Within HSE, Ba5Nb3O12F (No. 176) is found to have a calculated smallest valence-to-conduction band separation at the same k-point of 6.14 eV.
A neutral O vacancy in Sr6ZrO8 (Fm-3m) was studied in r²SCAN, where its vacancy-induced Δμ_tot equals 0.00 μB.
Within r²SCAN, the (110) surface of Bi3SbO7 (No. 2) is found to have a r²SCAN adsorption energy E_ads of molecularly adsorbed H2 of -0.06 eV.
Within r²SCAN, LiCdVO4 (No. 63) is found to have a V/N of 12.3 Å³/atom.
A dilute Zr impurity in AlB2-type TiB2 (No. 191) was studied in r²SCAN, where its enthalpy of dissolution per Zr atom equals -2.62 eV, its enthalpy of dissolution per Zr atom at saturation equals 0.57 eV and its change in supercell volume due to one Zr atom equals 5.8 Å3.
The (010) surface of Zn3TeS2 (No. 9) was studied in RPBE, where its ΔE_H (RPBE) equals 1.63 eV.
Within r2SCAN+rVV10, CoZn4 (I4/m) is found to have a B0 of 127 GPa.
Within r²SCAN, Ni5SiP (No. 185) is found to have a formation energy from the elements of -0.46 eV/atom.
SeF6 (No. 148) was studied in r2SCAN+D4, where its net spin moment equals 0.00 μ_B/atom.
Within r2SCAN+rVV10, witherite (BaCO3) (No. 62) is found to have a depth of the in-gap state of the self-trapped hole of 1.87 eV and a self-trapping energy for holes of 0.788 eV.
Within r2SCAN+rVV10, the (101) surface of Cu2MgSnTe4 (I-42m) is found to have a surface energy σ of 0.53 J m-2.
Within r²SCAN, the (02-23) surface of Ti2Mn4Al3 (No. 164) is found to have a work function φ of 3.69 eV.
GdBiCr2O8 (No. 44) was studied in r2SCAN+U, where its theoretical density equals 5.94 g/cm³ and its signed distance to the hull of all other phases (positive above) equals 44 meV/atom.
Within HSE06+D3, HgGa4As4Se (Cm) is found to have a formation energy from the elements of -0.39 eV/atom.
Within r2SCAN+rVV10, X1-Gd2SiO5 (remark: the magnetic order is undecided) is found to have a highest magnetic moment on any atom of 6.87 μB, a spontaneous magnetization of 0.00 T and a magnetic energy difference ΔE = E_other − EFM (lowest-energy other order) of -2 meV per magnetic atom.
Within r²SCAN, a neutral N vacancy in CeIrSiN (P4/nmm) is found to have a vacancy-induced Δμ_tot of 1.82 μB.
Within r2SCANh, CaMg8Hg7Zn16S32 (No. 111) is found to have a net spin moment of 0.00 μ_B/atom.
Within r²SCAN, SiPN3 (No. 4) is found to have a formation energy from the elements of -0.81 eV/atom.
Within HSE, CaY2O4 (No. 62) is found to have a calculated smallest valence-to-conduction band separation at the same k-point of 5.31 eV.
V_Sc⁰ in Sc2PdGa8 (No. 123) (Sc-rich chemical potentials) was studied in r²SCAN, where its E_f equals 2.07 eV.
MoCo23Rh24As24 (No. 6) was studied in r²SCAN (remark: the magnetic order is undecided), where its highest magnetic moment on any atom equals 1.13 μB, its spontaneous magnetization equals 0.24 T, its magnitude of the spin polarisation of the Fermi-level density of states equals 43 % and its magnetic energy difference ΔE = E_other − EFM (lowest-energy other order) equals 0.0 meV per magnetic atom.
Be8Ge8BiAs3P12 (No. 5) was studied in r2SCANh, where its calculated energy gap equals 1.22 eV.
Within r²SCAN, the (171) surface of Ti2Ga5 (No. 63) is found to have a work function φ of 4.14 eV.
Cu8Mg4Ge4AsTe15 (No. 8) was studied in HSEsol, where its formation energy from the elements equals -0.34 eV/atom.
Ni7PdS16 (No. 148) was studied in r²SCAN, where its B0 equals 93 GPa.
TaMo2O6 (No. 136) was studied in HSE, where its net spin moment equals 0.00 μ_B/atom.
NaSnN (No. 186) was studied in HSE, where its calculated smallest valence-to-conduction band separation at the same k-point equals 2.24 eV.
TaPd4Au4 (No. 139) was studied in r²SCAN, where its G-modulus equals 53 GPa and its modulus of elasticity equals 144 GPa.
Within the filling of voids (a learned potential's choice of filling), alumotantite (AlTaO4) (element: Cu) is found to have a copper atoms accommodated per host formula unit of 1.
Within r2SCAN+rVV10, the (110) surface of ThTe (Pm-3m) is found to have a work function φ of 2.62 eV.
Eu2CdZn (No. 123) was studied in r2SCAN+rVV10, where its highest magnetic moment on any atom equals 6.90 μB, its spontaneous magnetization equals 0.00 T, its magnitude of the spin polarisation of the Fermi-level density of states equals 0.00 % and its magnetic energy difference ΔE = E_other − EFM (lowest-energy other order) equals -63 meV per magnetic atom.
Ti3Cd3O (Fd-3m) was studied in r2SCAN+rVV10, where its formation energy from the elements equals -0.72 eV/atom.